DFT results

We ran ωB97X-D3(BJ) on gaseous RhMe(CO)3⁻ (doublet, anion of: tricarbonyl(methyl)rhodium) and found that its zero-point vibrational energy is 1.611 eV.

We ran PBEsol on rescaled r2SCAN geometries on the H-O interstitial pair in tetragonal Al₂Cu (space group I4/mcm, #140) (θ-phase supercell with 96 sites, d(H–O) = 4.39 Å, no host neighbors in common, H–Al CN = 2, O–Al CN = 4) (remark: not checked against measurements) and found that its E_b (positive if bound) is 0.039 eV.

When the gas-phase reaction SiBr2(CH3)2 → SiBr(CH3)2 + Br is calculated with RPBE//PBE0-D3(BJ) (remark: not checked against measurements), the heat of reaction, ΔH, at 298 K is 357.7 kJ/mol.

When a substitutional titanium impurity at the aluminum site in tetragonal Al₃Ru₂ (space group I4/mmm, #139) (Al 2a site) is calculated with r2SCAN, the relaxation volume V_rel calculated with a supercell of 245 lattice sites is 2.3 Å3, the shortest defect–Ru distance is 2.66 angstrom and the Bader charge of the Ti defect atom is 1.50 e.

When a surface Ru atom (bonded to 9 Ru, and to O of the adsorbate; 1.2 Å below the adsorbate-free surface's top heavy atom) beside reacted N2O (split into N2 (on Ru) and O (on Ru)) on Ru(0001), with a quarter layer of O in hcp hollows (2×2) (coverage 0.99 per nm²) is calculated with r2SCAN on r2SCAN+rVV10 geometries (remark: other products may be lower), the Bader charge on Ru in the ground state is 0.25 e and the net Bader charge of the core-ionized ruthenium atom, core-hole charge included is -0.06 e.

We ran r2SCAN on a Zn atom (neighbours O at 1.92, 1.96, 1.97 and 2.06 Å; nearest metal Zn at 2.77 Å; 4.67 Å from the defect) at an O vacancy (charge +1; the missing O was bonded to 4 Zn; nearest metals Zn at 1.8 Å, Zn at 2.0 Å, Zn at 2.2 Å, Zn at 2.7 Å and Zn at 3.6 Å) in non-crystalline Ga-Zn oxide of metal composition Ga:Zn = 1:5 (remark: a learned potential made the glass; this form is never the stable one in HSE06) and found that its l = 0 component of the spin population in the atom's PAW augmentation sphere is 0.002 electrons, its p-orbital spin population in the atom's PAW sphere is 0.002 electrons and its d spin density integrated over the atom's PAW sphere is 0.001 electrons.

We ran B2GP-PLYP-D3(BJ)//ωB97X-D3(BJ) on the gas-phase dissociation InF3(thf) → InF2(thf) + F (thf: tetrahydrofuran) (remark: not checked against measurements) and found that its dissociation energy at 0 K is 4.71 eV.

When a (110)-stacked superlattice of MgO and BeO, both in the sodium chloride structure (alternating 2 and 1 cation layers, zero stress, space group P21/m, pseudocubic axes with a ≤ b) is calculated with PBEsol (remark: not checked against measurements), the a is 4.106 angstrom, the b-axis lattice constant is 4.106 angstrom, the lattice parameter c is 4.331 angstrom, the cell volume divided by the number of formula units is 18.20 Å3 and the largest departure of a unit-cell angle from 90° is 2.5 deg.